Computed values

According to r2SCAN ΔSCF, an O atom (neighbours Ga at 1.84 Å (which has 4 O), Zn at 1.91 Å (4 O), Zn at 1.91 Å (4 O); 3.47 Å from the defect) at an O vacancy holding one H (charge -1; as H on metal; the missing O was bonded to 2 Ga and 1 Zn; nearest metals In at 2.0 Å, In at 2.1 Å, In at 2.4 Å, Ga at 2.8 Å and Ga at 3.5 Å) in glassy InGaZnO₄ (remark: not checked against measurements; a learned potential made the glass; it may ionize in a larger cell; metals trap two of the electrons, and in HSE06 such forms are almost never as stable as charge +1; without the cell's charged background, about 0.2 eV higher per unit of positive charge) has an O 1s XPS binding energy shift vs. the mean over O atoms in the defect-free film of -0.46 eV.